First-principles data

RPBE ΔSCF on r²SCAN+rVV10 geometries gives a surface Ta atom (bonded to H and 5 N; 0.5 Å below the adsorbate-free surface's top heavy atom) beside reacted HI (split into I (on Ta) and H (on Ta)) on bare cubic TaN(100), distorted (coverage 0.65 per nm²) (remark: its lab check passed, but had no case like this; the thin slab distorts; the surface is metastable, as it has a lower form; the slab is probably too thin, so it may be 0.4 eV off; its calibration, in a metal, may not carry over; other products may be lower) a Ta 4f7/2 binding energy (referenced to the Fermi level, calibrated to one measured line) of 23.66 eV.
r²SCAN ΔSCF on r²SCAN+rVV10 geometries predicts that a Ta atom (in C12H29N3Ta; bonded to 3 N, and to N of the surface) of the adsorbed product of the step Ta(NtBu)(NEt2)3 → Ta(NtBu)(NEt2)2* + NEt2* on clean (100) surface of TiN (at a coverage of 0.86/nm²) (remark: its lab check passed, but had no case like this; its calibration, in a metal, may not carry over; the product may have lower forms; less sure for a transition metal in a compound) has a Ta 4f7/2 binding energy (referenced to the Fermi level, calibrated to one measured line) of 24.05 eV.